Simulation summary

BaGe3O4 [P-62c], +2.4% biaxial strain in the (10-10) plane | r²SCAN | hole mass (harmonic mean over directions) 0.886 m_e | energy relative to the unstrained cell 5.912 meV/atom | mean in-plane stress, positive in tension 2.400 GPa
Mg3N2 [P-3m1] | mBJ | electron effective mass 0.26 m_e
ordered Cd0.5Hg0.5S0.5Te0.5 [P3m1] | Stillinger-Weber (force field) (remark: without LO-TO splitting) | highest zone-center phonon 347 cm-1
In3Al2P5 [P4/mmm] | HSE06 | density of states within about 0.2 eV of the Fermi level 0.253 states/eV per atom
AlAsSiS [P3m1] | PBEsol+D3(BJ) | lowest optical phonon at the zone centre (negative if imaginary) 76.94 cm⁻¹ | onset of strong absorption (10 per μm) 2.329 eV | reflectance at 589 nm 33.25 % | refractive index at 589 nm 3.694 | extinction coefficient at 589 nm 0.319 | refractive index at 193 nm 1.642
NbW [P4/nmm] | PBEsol | calculated band gap 0.00 eV
MoPt3 [Pm-3m], +1.5% biaxial strain in the (001) plane | PBEsol+SOC | magnetic moment 0.39 μB/atom
Mn2CdGa [P4/mmm] | LDA | orbital moment of the most magnetic element 0.025 μB